First-principles data

Within DFT-r2SCAN, NaCuF4 (Cmc21) is found to have an energy above hull (E_hull) of 0.0 meV atom⁻¹, a cohesive energy of the solid of 3.57 eV atom⁻¹ and a mass density of 3.66 g/cc. La3Ge6N11 (P4bm) was studied in r2SCAN + spin-orbit coupling, where its energy separation of the spin-split valence bands equals 0.00 meV and its conduction band spin-splitting energy equals 0.00 meV.